Formula, Space group, Case, Theory, Voigt–Reuss–Hill shear modulus [GPa], E_VRH [GPa], Highest Γ-point phonon frequency of the simulation cell [1/cm], Poisson's ratio (Hill), Polycrystalline longitudinal sound velocity [km s⁻¹], Transverse elastic wave velocity in the polycrystal [km s⁻¹]
HfTiN, #10, -, SevenNet-l3i5 (machine-learned potential), 55.94, 151.2, 483.6, 0.351, 5.109, 2.447
ordered Pd3Se0.5S0.5, #38, superlattice period 1 + 1, PET-MAD-S 1.6 (machine-learned potential), 29.37, 80.84, 340.7, 0.376, 3.934, 1.752